{"formula": "La2HfZrGe2", "sg": "C2/m", "xc": "optB88-vdW", "remark": "doubtful: it includes the strain energy of another functional's geometry", "energy relative to the composition-weighted average of LaZrGe and LaHfGe in their I4/mmm forms [meV per atom]": 0.321}
{"formula": "tetragonal HfTa2WO10", "sg": "P4mm", "case": "[110], [001] shear strain component = +1.8%", "xc": "HSE06", "minimum optical phonon frequency ω_min at the Γ point (imaginary modes negative) [cm^-1]": 50.75}
{"formula": "tetragonal ordered Cd0.2Zn0.8O", "sg": "I-4m2", "xc": "r²SCAN", "minimum optical phonon frequency ω_min at the Γ point (imaginary modes negative) [cm^-1]": 56.80}
{"formula": "trigonal ordered In0.5Al2.5As2Bi", "sg": "P3m1", "xc": "PBEsol", "stiffness matrix element C33 [GPa]": 103.0, "stiffness matrix element C44 [GPa]": 13.97, "ν_H": 0.345, "longitudinal sound velocity v_l (polycrystalline) [km s⁻¹]": 4.018, "S-wave velocity of the polycrystalline material [km s⁻¹]": 1.956, "θ_D^el [K]": 219.8}
{"formula": "tetragonal In2STe2", "sg": "I4_1md", "xc": "PBEsol", "cell volume per atom [A^3/atom]": 39.9}
{"formula": "triclinic ordered NaSbS0.5TeSe0.5", "sg": "P1", "xc": "HSE06", "theoretical E_g [eV]": 0.79}
{"formula": "monoclinic Ga2S5", "sg": "C2/m", "xc": "rVV10", "cell volume per atom [A^3/atom]": 22.0}
{"formula": "trigonal In2AlN3", "sg": "P3m1", "case": "-0.5% axial strain in the [0001] direction", "xc": "AM05", "theoretical E_g [eV]": 0.40}